compound	symmetry	system	method	remark	result
InGaZnO4	P2/m	Li on Zn's site next to Zn on Ga's site, with its cations ordered, in its lowest form at each charge	HSEsol	not checked against measurements	lowest principal value of the elastic dipole (positive if it expands the crystal) (charge 0) 2.5 eV; middle principal value of the elastic dipole (positive if it expands the crystal) (charge 0) 4.7 eV; highest principal value of the elastic dipole (positive if it expands the crystal) (charge 0) 12.9 eV
a-SiO2 surface at a free OH coverage of 1.4 per nm²	-	recoil ejection of H from the surface, 7.391 eV primary knock-on atom H in the topmost position, 1 H–O bond to the slab, directed along the normal toward vacuum, 1.45 nm² cell, 0 K, one simulation	r2SCAN molecular dynamics	a learned potential made the glass	magnetic moment within the H's atomic spheres (at 1.45 fs) 0.00 μB; magnetic moment within the H's atomic spheres (at 3.06 fs) 0.00 μB; magnetic moment within the H's atomic spheres (at 5.01 fs) 0.00 μB; magnetic moment within the H's atomic spheres (at 8.22 fs) 0.31 μB; magnetic moment within the H's atomic spheres (at 13.77 fs) 0.37 μB
clean (0001) surface of ruthenium	-	C atom (bonded to H and 2 C, and to Ru of the surface; one of 4 alike) of intact adsorbed MgCp2, adsorbed at a surface density of 0.99 × 10¹⁴ per cm²	RPBE ΔSCF on r2SCAN+rVV10 geometries	not checked against measurements; partly dissociated, with a bond stretched by over 18%	core-level C 1s binding-energy shift (relative to C bonded to H, 2 C and Mg in gaseous MgCp2, after adding the adsorbate-free surface's work function) -0.98 eV
hydroxylated monoclinic HfO2 (-111) facet with 2.3 terminal OH and 2.3 μ-OH groups per nm²	-	C atom (bonded to 3 H and O) of intact adsorbed SiMe3(OMe), adsorbed at a surface density of 0.76 × 10¹⁴ per cm²	r2SCAN+rVV10	at best metastable, as a reacted form is lower	shortest bond length C-H 1.08 Å; longest bond length C-H 1.09 Å; bond length C-O 1.45 Å; height above the adsorbate-free surface's top heavy atom 1.4 Å